First-principles data

According to ωB97X-D3(BJ), gaseous Si(OMe)3(Me-amd)⁺ (doublet, cation of: (N,N'-dimethylacetamidinato)trimethoxysilane) has a Hirshfeld charge on Si of 0.58 e, a lowest net charge (Hirshfeld) on an individual methoxido ligand of -0.08 e, a most positive Hirshfeld partial charge on a single methoxide ligand of -0.06 e, a Hirshfeld population analysis charge on the N,N'-dimethylacetamidinato ligand of 0.63 e, a Hirshfeld Nα − Nβ for the Si atom of 0.00 and an integrated Hirshfeld spin density on each methoxo ligand of 0.